Calculated properties

DD-PBE0 on HSE06 geometries predicts that a N dopant on an O site in α-alumina (R3̄c) (charge 0, spin 1/2, about C2 symmetry, nucleus: Al with 5 O at 1.84 to 2.02 Å and 1 N at 2.02 Å, 2.02 Å from the atom with the most spin, mean of 2 alike) (remark: the isotropic part lacks core polarization) has an isotropic ²⁷Al hyperfine coupling a of 5.59 MHz and an axial ²⁷Al hyperfine coupling b (A∥ = a + 2b) of 3.80 MHz. hybrid DFT (HSE06) predicts that O on N's site next to a vacancy of Al in wurtzite AlN (P63mc) (charge +1, spin 3/2, about Cs symmetry, nucleus: Al with 4 N at 1.87 to 1.88 Å, 1.88 Å from the atom with the most spin, mean of 2 alike, the lower in isotropic coupling's size of 2 such) (remark: a state with opposed spins is lower; the ground state is unsure; the isotropic part lacks core polarization) has an isotropic ²⁷Al hyperfine coupling a of -9.39 MHz and an axial ²⁷Al hyperfine coupling b (A∥ = a + 2b) of 0.38 MHz. PBEsol on HSE06 geometries gives Al on C's site in C (Fd-3m) (charge 0, spin 1/2, about C3v symmetry, nucleus: Al with 4 C at 1.77 to 1.84 Å, part of the defect, 1.84 Å from the atom with the most spin) (remark: the isotropic part lacks core polarization) an isotropic ²⁷Al hyperfine coupling a of -8.97 MHz and an axial ²⁷Al hyperfine coupling b (A∥ = a + 2b) of 18.2 MHz. hybrid DFT (HSE06) predicts that a pair made of an Al dopant on a Hf site and interstitial H in baddeleyite-type hafnium oxide (charge +1, spin 1/2, about C1 symmetry, nucleus: Al with 6 O at 1.87 to 2.18 Å, part of the defect, 2.93 Å from the atom with the most spin) (remark: a lower, rearranged state exists; the isotropic part lacks core polarization) has an isotropic ²⁷Al hyperfine coupling a of -1.84 MHz and an axial ²⁷Al hyperfine coupling b (A∥ = a + 2b) of 0.52 MHz.